| compound | symmetry | case | functional | remark | result |
|---|---|---|---|---|---|
| cubic InLa7 | #225 | - | r²SCAN | - | average DOS within approximately ±0.2 eV of the Fermi level 1.343 states/eV per atom |
| IrSn2 | I4/mcm | - | MGGAC | - | average DOS within approximately ±0.2 eV of the Fermi level 0.319 states/eV per atom |
| tetragonal Zn2AgZr | #123 | - | vdW-DF-cx | - | average DOS within approximately ±0.2 eV of the Fermi level 0.730 states/eV per atom |
| monoclinic Ni2LaB2 | #15 | - | r²SCAN+rVV10 | - | average DOS within approximately ±0.2 eV of the Fermi level 0.476 states/eV per atom |
| MoRh3Al2 | P4/mmm | - | BEEF-vdW | - | average DOS within approximately ±0.2 eV of the Fermi level 0.433 states/eV per atom; GH 120.5 GPa; Young's modulus E in the Hill approximation 303.8 GPa; single-crystal elastic constant C11 386.1 GPa; single-crystal elastic constant C12 97.12 GPa; single-crystal elastic constant C13 154.6 GPa |
| monoclinic NbTaCSe2 | #12 | - | BEEF-vdW | - | average DOS within approximately ±0.2 eV of the Fermi level 0.183 states/eV per atom |
| hexagonal AlAg2Y | #194 | - | PBEsol | - | average DOS within approximately ±0.2 eV of the Fermi level 0.555 states/eV per atom |
| tetragonal RhMo2V3 | #123 | - | HSEsol+SOC | - | average DOS within approximately ±0.2 eV of the Fermi level 0.455 states/eV per atom |
| cubic CrC | #225 | +1.6% biaxial strain in the (110) plane, other dimensions held | optB88-vdW | - | average DOS within approximately ±0.2 eV of the Fermi level 0.893 states/eV per atom; mean Fermi velocity ⟨vF⟩ 2.439 10⁵ m/s; spin polarization around the Fermi energy 57.03 %; max. atomic spin moment ms 1.715 μB |
| tetragonal PdTa | #129 | - | r²SCAN+SOC | - | average DOS within approximately ±0.2 eV of the Fermi level 0.516 states/eV per atom; mean Fermi velocity ⟨vF⟩ 4.623 10⁵ m/s |
| MgIn2 | Cmmm | - | HSE06 | - | average DOS within approximately ±0.2 eV of the Fermi level 0.363 states/eV per atom |
| tetragonal Al2Ag2La | #139 | +2% uniaxial strain along [110] | r²SCAN | - | average DOS within approximately ±0.2 eV of the Fermi level 0.538 states/eV per atom; ΔE vs. the undeformed cell 1.717 meV per atom; uniaxial stress (tension positive) 1.281 GPa |
| Ti3NbGa2N2 | P3m1 | - | r²SCAN | - | average DOS within approximately ±0.2 eV of the Fermi level 0.472 states/eV per atom |
| YZn3Ni2 | Cmmm | - | r²SCAN+rVV10 | - | average DOS within approximately ±0.2 eV of the Fermi level 0.546 states/eV per atom |
| tetragonal Al2Cu4TiSc | #123 | - | SOGGA11 | - | average DOS within approximately ±0.2 eV of the Fermi level 0.326 states/eV per atom |
| rhombohedral Zn3Cu2O5 | #160 | on the lattice of Cd2Zn3O5 | HSEsol | - | average DOS within approximately ±0.2 eV of the Fermi level 0.272 states/eV per atom |
| monoclinic AgRh2La2 | #10 | -2.4% biaxial strain in the (001) plane | PBEsol | doubtful: it relaxed to a cell whose proportions differ from the given one's by over 8% | average DOS within approximately ±0.2 eV of the Fermi level 0.647 states/eV per atom; ΔE vs. the undeformed cell 13.42 meV per atom; direction-averaged in-plane stress σip (positive for tension) -4.210 GPa |
| alpha-ThSi2-type LaGe2 | - | +1% uniaxial strain along [001] | r²SCAN | doubtful | average DOS within approximately ±0.2 eV of the Fermi level 0.361 states/eV per atom |
| cubic V6SiAs | #200 | - | HSE06 | - | average DOS within approximately ±0.2 eV of the Fermi level 0.698 states/eV per atom |
| tetragonal Al2TlCo3 | #123 | on the lattice of Co3GeAl2 | HSE06 | - | average DOS within approximately ±0.2 eV of the Fermi level 0.240 states/eV per atom |
| RuGa2Al6 | P-62m | - | r²SCAN+rVV10 | - | average DOS within approximately ±0.2 eV of the Fermi level 0.244 states/eV per atom |
| monoclinic Sn2Mg | #12 | - | MS-PBEl | - | average DOS within approximately ±0.2 eV of the Fermi level 0.515 states/eV per atom; mean Fermi velocity ⟨vF⟩ 10.79 10⁵ m/s |
| tetragonal Ni2Co | #139 | +1% biaxial strain in the (001) plane | mBEEF | - | average DOS within approximately ±0.2 eV of the Fermi level 0.743 states/eV per atom; mean Fermi velocity ⟨vF⟩ 3.997 10⁵ m/s; spin polarization around the Fermi energy -58.76 %; max. atomic spin moment ms 1.924 μB; ΔE vs. the undeformed cell 2.360 meV per atom; direction-averaged in-plane stress σip (positive for tension) 3.226 GPa |
| AlB2-type TiB2 | #191 | -0.75% uniaxial strain along [11-20] | HSE06 | - | average DOS within approximately ±0.2 eV of the Fermi level 0.100 states/eV per atom; ΔE vs. the undeformed cell 1.011 meV per atom; uniaxial stress (tension positive) -5.140 GPa |